Computed values

InGaAs2 [Pmc21], (010) surface, 21.6 Å film
functional: PBEsol
electron affinity: 4.42 eV

thorium nitride iodide, Br-for-I substitution (BrI) in a sheet, 12.5% Br doping
functional: TASK
electron affinity: 2.44 eV

(100) ordered InP$_{0.25}$As$_{0.75}$ surface [Pmn2$_1$], t$_{film}$ = 6.4 Å
functional: r²SCAN
electron affinity: 4.40 eV

(010) Cu$_2$SnTe$_3$ surface [Imm2], t$_{film}$ = 19.3 Å
functional: HSE06
remark: doubtful
electron affinity: 4.54 eV